| formula | symmetry | case | functional | remark | WF [eV] |
|---|---|---|---|---|---|
| La2Pd6B | P-3m1 | (0001) surface, 15.9 Å film | r2SCAN | - | 3.79 |
| Y4SnC2Bi(11-20) | P-6m2, hexagonal | 5.4 Å thick film | HISS | - | 2.66 |
| Cu3GeO4(010) | Pmn21, orthorhombic | 10.9 Å thick film | r2SCAN | - | 5.02 |
| PtNi2Ge4(10-11) | R-3m, rhombohedral | 9.8 Å thick film | r2SCAN | - | 4.80 |
| La3NiSi3 | Imm2 | (010) surface, 8.7 Å film | PBEsol | - | 3.19 |
| Sc3CoCu2(110) | P4/mmm, tetragonal | 8.9 Å thick film | HSE06 | - | 3.64 |
| NiCu8 | I4/mmm | (001) surface, 3.6 Å film | AM05 | - | 4.54 |
| ScHf4Zn5(101) | P4/mmm, tetragonal | 9.6 Å thick film | PBEsol | - | 3.95 |
| CaPtSi(010) | Pnma, orthorhombic | 4.3 Å thick film | rev-vdW-DF2 | - | 2.91 |
| NbCr2Se6 | C2/m, monoclinic | 2D slab, 1 layer thick | rVV10 | - | 5.55 |
| MoP | I41md | (110) surface, 4.5 Å film | r2SCAN | - | 4.96 |
| Zr2BN | Cmcm | (001) surface, 4.8 Å film | r2SCAN | - | 3.31 |
| Hf4AuS8(001) | F-43m, cubic | 10.4 Å thick film | HSE06 | - | 4.55 |
| W4Ni3(010) | Cm, monoclinic | 6.6 Å thick film | SOGGA | doubtful: the cell's symmetry or starting geometry may have kept it from a lower structure | 4.33 |
| Ba2Cu3O5(100) | Cmmm, orthorhombic | 4.0 Å thick film | HSE06 | - | 3.93 |
| Ti2Pt3(010) | Cmcm, orthorhombic | 9.5 Å thick film | r2SCAN | - | 4.59 |
| Y4ScAg5 | P4/mmm | (110) surface, 9.9 Å film | HSE06 | - | 3.29 |
| Hf4C2SiGe(11-20) | P-6m2, hexagonal | 4.9 Å thick film | r2SCAN+D3(BJ) | - | 3.30 |
| SrVCoP2(100) | I-4m2, tetragonal | 3.8 Å thick film | PBEsol | - | 4.18 |
| SrSn2Ge2 | - | (11-20) film, about 10 Å thick (on the ordered crystal's own axes), with Pb for the outermost Sn | PBEsol | - | 3.74 |
| HfZr2TiN4(010) | C2/m, monoclinic | 4.7 Å thick film | AM05 | - | 2.71 |
| Y3AgZn2(101) | P4/mmm, tetragonal | 10.1 Å thick film | LDA | - | 2.85 |
| HfPt2Cu(100) | I4/mmm, tetragonal | 4.0 Å thick film | r2SCAN+SOC | - | 4.74 |
| KSmPdO3 | C2/m | (100) surface, 6.3 Å film | PBEsol | - | 2.86 |